First-principles data

We ran PBEsol on CoGe<sub>2</sub>TeO<sub>6</sub> (Fm-3m, no. 225) and found that its DOS within ~0.2 eV of E<sub>F</sub> is 0.629 states/eV per atom, its spin polarization around the Fermi energy is -96.24 % and its highest spin moment of any atom is 2.496 μ_B.
We ran LDA on SbFeO3 (R3c) (no spin) and found that its DOS within ~0.2 eV of E<sub>F</sub> is 0.800 states/eV per atom and its E − E<sub>FM</sub> (reference started ferromagnetic) is -28.69 meV per Fe atom.
We ran PW91 on niobium and found that its DOS within ~0.2 eV of E<sub>F</sub> is 1.556 states/eV per atom and its average v<sub>F</sub> is 5.498 10⁵ m/s.
When CoPt3GeSi3 (Pm) (-1% biaxial strain in the (010) plane) is calculated with r2SCAN+rVV10, the DOS within ~0.2 eV of E<sub>F</sub> is 0.255 states/eV per atom, the E<sub>strained</sub> − E<sub>unstrained</sub> is 2.321 meV atom⁻¹ and the mean in-plane stress (negative in compression) is -2.532 GPa.